Simulation summary

With r2SCAN with HSE06 band edges, we obtain for an arsenic substitutional on oxygen in sinoite (disilicon dinitride oxide) (at the chemical-potential limit giving the lowest formation energy, Δμ(As) = 0 eV, Δμ(O) = -4.5 eV (elemental references)) (remark: not converged with the cell's size; not checked against measurements) a formation energy at the VBM for charge state +1 of 1.41 eV, a formation energy at the VBM for charge state 0 of 2.83 eV, a formation energy at the VBM for charge state -1 of 6.08 eV and a midgap formation energy of 2.78 eV.
With scalar-relativistic ωB97M-V, we obtain for an isolated pair of neutral Ne and Cr atoms (lowest electronic state found, head-on collision, by centre-of-mass energy) (remark: not checked against measurements) a distance of closest approach at 1000 eV of 0.402 angstrom and a distance of closest approach at 3000 eV of 0.2507 angstrom.
With r2SCAN+rVV10, we obtain for the reaction O-H* + Hf(MeCp)2Me(OMe) → O-Hf(MeCp)2(OMe)* + CH4 (Hf(MeCp)2Me(OMe) = methoxo(methyl)bis(methylcyclopentadienyl)hafnium) on β-Si3N4(0001) slab carrying 6.0 OH and 6.0 NH surface groups per nm² (1.50 nm² surface unit cell) (remark: the slab has a lower form) a Bader net atomic charge of the reacting H at the saddle point of 0.45 e, a Bader net atomic charge of the reacting Hf at the saddle point of 2.30 e and a Bader net atomic charge of the reacting C at the saddle point of -0.50 e.
Calculations on Ni on Ge's site in diamond-cubic Ge (Fd-3m) with HSE06 (remark: an unsure finite-size correction; spin-orbit coupling matters here, and is left out; less sure for a partly filled d or f shell; a charge may not be stable; this method missed its lab check) yield a (−1/−2) double acceptor level above the valence band of 0.71 eV and a (−1/−2) double acceptor level below the conduction band of 0.05 eV. As measured, Ge (Fd-3m) has a defect level above the valence band of 0.22 eV (for Ni, double acceptor, first ionisation level) and a defect level below the conduction band of 0.303 eV (for Ni, substitutional double acceptor, -/2-, n-type, Arrhenius activation energy, DLTS).
Calculations on an O atom (bonded to 1 Ga and 3 Zn; 3.78 Å from the defect) at interstitial H (charge +1; as a hydroxyl; nearest metals Zn at 2.5 Å, Zn at 2.6 Å, Zn at 2.6 Å, In at 2.7 Å and In at 3.2 Å) in a-InGaZnO4 at a low density of 5.24 g/cm³ with r2SCAN (remark: not checked against measurements; a learned potential made the glass; includes a lasting rearrangement of the glass; without the cell's charged background, about 0.2 eV higher per unit of positive charge; with the core hole its sign may differ) yield an initial-state O 1s core-level shift (CLS) from the mean O binding energy in the defect-free film of -0.03 eV and an initial-state contribution to the O 1s binding energy shift, referenced to the same atom with no defect present of -0.04 eV.
With PBEsol, we obtain for the S_Si substitution at the CSL Σ5 (210)[001] symmetric tilt boundary in CaF2-structured NiSi2 (area per solute atom of 1.30 nm²) (remark: not checked against measurements; the cut leaves faces that lie above the crystal's plain ones) a Δ(2γ_int) per solute atom in the Rice-Wang model, solute at its most stable site on either fracture surface (negative = embrittling) of -1.64 eV.
With r2SCAN with HSE06 band edges, we obtain for an aluminum substitutional on carbon in 4H-silicon carbide (P63mc) (at the 2b Wyckoff position, CN = 4 (Si), d_avg = 1.88 Å, growth conditions most favourable for incorporation, Δμ(Al) = 0 eV, Δμ(C) = -0.59 eV, zero = pure element) (remark: a lower state may be missing; not checked against measurements) a formation energy at the VBM for charge state +2 of 4.96 eV, a formation energy at the VBM for charge state +1 of 5.83 eV and a formation energy at the VBM for charge state -1 of 9.33 eV.
With transition-state theory on ωB97M-V//r2SCAN+rVV10, we obtain for the reaction O-AlMe(OiPr)* → O-AlMe(OH)* + MeCH=CH2 (alkene elimination; following O-H* + AlMe2(OiPr) → O-AlMe(OiPr)* + CH4; the grafted Al is bonded to one O and one OH of the surface) on α-cristobalite SiO2(101) with 4.9 Q3 silanols (single Si-OH) per nm² (surface cell area 1.63 nm²) (remark: not checked against measurements) a base-10 logarithm of the barrier-crossing rate constant in s⁻¹ at 100 °C of -15.9, a base-10 logarithm of the barrier-crossing rate constant in s⁻¹ at 200 °C of -9.8, a base-10 logarithm of the barrier-crossing rate constant in s⁻¹ at 300 °C of -5.8 and a base-10 logarithm of the barrier-crossing rate constant in s⁻¹ at 400 °C of -2.9.
Calculations on a surface Hf atom (bonded to 6 O, and to Cl of the adsorbate; 3.3 Å below the adsorbate-free surface's top heavy atom; one of 2 alike) beside intact adsorbed ZrCl4 on amorphous HfO2 with a surface OH density of 6.7 nm⁻² (0.84 nm⁻² coverage) with r2SCAN+rVV10 (remark: one small patch, and a learned potential made the glass; a bond of the surface opens) yield a distance from Hf to its nearest bonded O neighbour of 2.00 angstrom, a longest Hf-O bond distance of 2.26 angstrom and a Hf–Cl bond length to the adsorbate of 2.62 angstrom.
Calculations on the etch step (*Si)GeH2F + HF(g) + H2O(g) → *SiH + GeH2F2(g) + H2O(g) (HF breaking the last Ge-Si back bond, with H2O as the proton's relay) on (111) surface of silicon with every outermost atom terminated by a single hydrogen atom (1.15 nm² supercell) with HSE06-D3(BJ)//r2SCAN+rVV10 with a CCSD(T) cluster correction (remark: r2SCAN+rVV10 missed its lab check on barriers) yield an activation energy from the adsorbed state of 2.39 eV, a TS energy relative to isolated reactants of 1.57 eV and a reverse barrier from the adsorbed products of 2.13 eV.
With RPBE ΔSCF on r2SCAN+rVV10 geometries, we obtain for an O atom (bonded to C, and to 2 Cu of the surface) of intact adsorbed HCHO on pristine Cu(111) (1.14 nm⁻² coverage) a BE(O 1s) relative to the Fermi edge with single-line experimental calibration of 530.42 eV.
With r2SCAN with semicore states, we obtain for a Ga atom (bonded to 4 O at 1.83 to 1.87 Å) in amorphous multicomponent oxide with In, Ga and Zn cations in a mole ratio of 1:1:4 (pristine, quenched model 2) (remark: such values missed their lab check; a learned potential made the glass) a nuclear quadrupole coupling constant C_Q of ⁷¹Ga of 15.8 MHz.
With HSE06 on r2SCAN geometries, we obtain for an O atom (bonded to 4 Zn; to 5 Zn without the defect; 3.97 Å from the defect) at interstitial H (charge -1; as a hydroxyl; nearest metals Zn at 2.3 Å, Zn at 2.3 Å, Zn at 2.6 Å, Zn at 2.7 Å and Zn at 2.9 Å) in amorphous In-Zn oxide (In:Zn = 1:5) (remark: such values missed their lab check; a learned potential made the glass; it may ionize in a larger cell; metals trap two of the electrons, and in HSE06 such forms are almost never as stable as charge +1) a ¹⁷O C_Q of 2.34 MHz.
With ωB97M-V/SMD//B3LYP-D4 with 12 explicit outer waters, we obtain for [NiF3(H2O)3]⁻ + F⁻ = [NiF4(H2O)2]²⁻ + H2O (aqueous) (remark: this method missed its lab check; the method's mean absolute error on like measurements is 1.8 log units; a species may have a lower form) a log10 of the stability constant at 25 °C of -2.7 and a ΔG°_rxn(25 °C) of 15.1 kJ/mol.
Calculations on SiFCH3(ads) → CH3(ads) + SiF(ads) on W(110) with optB88-vdW//rev-vdW-DF2 (remark: not checked against measurements) yield a reaction energy at infinite separation of the adsorbed species of -0.66 eV.
Calculations on a defect pair of a germanium substitutional on gallium and a gallium vacancy defect in gallium(III) nitride (charge 0, spin 1, about C1 symmetry, nucleus: Ga with 4 N at 1.93 to 1.96 Å, 3.33 Å from the atom with the most spin) with r2SCAN on HSE06 geometries (remark: the isotropic part lacks core polarization; in a test radical the isotropic part was over 25% off the all-electron value) yield a gallium-69 contact hyperfine constant of -49.0 MHz and a b(⁶⁹Ga) (axial hf term, A∥ = a + 2b) of 0.60 MHz.
With LC-ωPBE-D3(BJ)/SMD//B3LYP-D4 with no outer waters, we obtain for the aqueous conversion of [La(C3H2O4)(H2O)8]⁺ (capped square antiprismatic, singlet, ligand bound by 1 carboxyl O) to [La(C3H2O4)(H2O)6]⁺ (square antiprismatic, singlet, ligand bound by 2 carboxyl O) (balanced by liquid water; ligand, in any protonation state: malonate) (remark: not checked against measurements) a ΔG⦵ at 25 °C of -17.7 kJ/mol.
Calculations on the ReO2Br + O⁻ channel of DEA to gaseous ReO3Br with r2SCAN-D4//ωB97X-D3(BJ) (remark: not checked against measurements) yield a thermodynamic threshold (T = 0 K) of 4.93 eV.
With RPBE ΔSCF on r2SCAN+rVV10 geometries, we obtain for a surface Ru atom (bonded to 2 H and 9 Ru; level with the adsorbate-free surface's top heavy atom; one of 2 alike) beside reacted trisilylamine (split into H6NSi3 (on Ru) and 3 × H (on Ru)) on bare Ru(0001) (coverage 0.99 per nm²) (remark: its lab check passed, but had no case like this; other products may be lower) a BE(Ru 3d5/2) relative to the Fermi edge with single-line experimental calibration of 279.73 eV and a Ru 3d5/2 binding energy shift relative to the substrate peak of -0.26 eV.
With PBE0-D3(BJ)//ωB97X-D3(BJ), we obtain for gas-phase Hf(NCO)2⁺ production via e⁻ + Hf(NCO)3 → Hf(NCO)2⁺ + NCO + 2e⁻ (remark: not checked against measurements) a thermodynamic threshold (T = 0 K) of 12.33 eV.
Calculations on the close-packed ledges of alternating A and B character on the (0001) surface plane of cobalt (P63/mmc) (vicinal (01-18), 8.5 Å terraces, step height 1 ML, no reconstruction, avg. of 2 alternating steps, avg. over Co sites with CN = 7 for r_cut = 2.92 Å) with PBEsol yield a displacement Δz from the ideal bulk site along the outward normal of the vicinal surface of -0.11 angstrom, an average bond length change relative to bulk of -1.9 %, an ε_d − E_F (occupied states only) of -1.99 eV and a magnetic moment on the atom of 1.80 μB.
With RPBE//rev-vdW-DF2, we obtain for BH2OC(CF3)(CHC(CF3)(O))* → hfac* + BH2* on Rh(111) (hfac: hexafluoroacetylacetonate) (remark: not checked against measurements; a bond is so stretched that an adsorbate may be little more than its pieces) a reaction energy at infinite separation of the adsorbed species of 0.14 eV.
Calculations on gaseous ZrMe4 (name: tetramethylzirconium) with binary-encounter-Bethe (BEB) theory on Hartree-Fock orbitals with an ωB97M-V threshold (remark: not checked against measurements; Hartree-Fock's electronic state may differ from DFT's) yield a peak total electron-impact ionisation cross-section of 17.7 Å² and an energy of the electron-impact ionisation cross-section maximum of 70 eV.
With r2SCAN, we obtain for SiGe (F-43m) with P on 3.7% of the Si sites (8.7×10²⁰ cm⁻³) (ordered alloy, periodic array of neutral dopants, at the undoped r2SCAN lattice) (remark: not checked against measurements) a SOC correction to E_F − E_C in a rigid-band model of the pristine host at equal electron density of 0.000 eV.